First-principles data

RuCp2 adsorbed on α-cristobalite SiO2(101) with 4.9 Si-CH3 per nm², coverage 0.61 per nm², intact by rev-vdW-DF2//r2SCAN+rVV10 (remark: not checked against measurements) => adsorption energy (negative if bound) -0.47 eV
O₂ adsorbed on fluorinated anatase TiO₂(101), with 5.2 terminal F and 5.2 bridging F per nm², molecular adsorption, coverage 0.86 nm⁻² by r2SCAN+rVV10 (remark: not checked against measurements) => adsorption energy (negative if bound) -0.15 eV
H₂O adsorbed on hydroxylated α-Al₂O₃(0001) with 15.3 × 10¹⁴ bridging OH per cm², molecular adsorption, coverage 0.73 nm⁻² by RPBE-D3//r2SCAN+rVV10 (remark: not checked against measurements) => adsorption energy (negative if bound) -0.60 eV
Si₂H₆(ad) on a Ru(0001) slab preloaded with 2.5 acac ligands per nm², 1.59 nm² cell, acac: acetylacetonate by optB88-vdW//rev-vdW-DF2 (remark: the same calculation in rev-vdW-DF2 missed its lab check on clean surfaces; an adsorbate has partly split; an adsorbed state may be short-lived; it may split as it lands) => adsorption energy (negative if bound) -3.82 eV